spinel CdIn2O4 in Fd-3m, +2.4% biaxial strain in the (111) plane / r²SCAN+rVV10 / calculated smallest direct gap 1.462 eV